DFT results

crystal  space group  method  average interband ε₂ between 800 and 2500 nm
MgPd6In intermetallic  I4mm  r²SCAN  48
CoPd3Pt4 intermetallic  I4/mmm  r²SCAN  63
Zr2Zn16Ga intermetallic  R3m  r²SCAN  38
Mn3Co  Cmcm  r²SCAN  31
CaMgGa4  P-6m2  r²SCAN  24
rhodium iridium telluride RhIr2Te6  C2/m  r²SCAN  16
rubidium zinc arsenide Rb4Zn7As7  Cmcm  r2SCAN+rVV10  1.2
thorium rhodium silicide ThRhSi3  I4mm  r²SCAN  30
titanium zinc boride Ti3ZnB4  Pmmm  r²SCAN  34
calcium cobalt ruthenium silicide Ca2CoRu3Si4  P-4m2  r²SCAN  29
Hf3Rh2CuGaAl2  Amm2  r²SCAN  30
barium magnesium palladium antimonide Ba2MgPd3Sb4  P-4m2  r2SCAN+rVV10  24
Ca2Mo2Si2C  C2/m  r²SCAN  22
gadolinium boride Gd2B5  P21/c  r²SCAN  28
HfPd9Sn2 intermetallic  P4/mmm  r²SCAN  39
copper manganese antimonide Cu2MnSb  P4/mmm  r²SCAN  40